| Crystal | Symmetry | Case | Theory | Remark | Result |
|---|---|---|---|---|---|
| HfCoSi | #44 | (110) biaxial strain ε∥ = -0.75%, ordered-cell indexing | vdW-DF-C09 | doubtful | density of states within about 0.4 eV of the Fermi level 1.123 states/eV per atom; spin polarisation near the Fermi level -12.53 % |
| Bi2Sb2S3Te3 | - | 2D form | PBE | - | lattice constant a 4.165 Å; lattice constant b 7.241 Å; mean distance to the nearest neighbour 2.804 Å; height between the outermost atoms 7.399 Å; mean distance from Sb to its 3 nearest neighbours 2.691 Å |
| Hf2Pd | #139 | - | PBEsol | - | formation energy -0.53 eV/atom |
| Sn3Ge5S4Se4 | #6 | - | r²SCAN+rVV10 | - | mean spacing of the layers 11.01 Å |
| InGaAl2P4 | #6 | neutral indium self-interstitial, relative to the pure elements, supercell of 32 atoms | MACE-MPA-0 (machine-learned potential) | - | formation energy 2.36 eV |
| Pb4Hf3ZrO12 | #107 | - | PBEsol | - | calculated band gap 2.17 eV |
| Zn2Zr4NiPdIn2 | #38 | - | SCAN | doubtful: it includes the strain energy of another functional's geometry | formation energy -0.56 eV/atom |
| B2 TiZn | - | (110) face, 11.0 Å thick film | PBE | doubtful: it includes the strain energy of another functional's geometry | surface energy 2.16 J/m2 |